Simulation summary

Task: estimate the HISS result for F_O in amorphous In-Zn oxide (In:Zn = 2:1) (remark: a learned potential made the glass; not checked against measurements; the sites that gave a value needn't be typical; some of the neutral vacancies are shallow in r2SCAN, and may ionise in a larger cell).
Answer: standard deviation over sites of the Fermi level, counted upwards from the conduction band minimum, at which the ion takes two electrons and parts into a neutral O vacancy and a distant ion (charge +1) 0.32 eV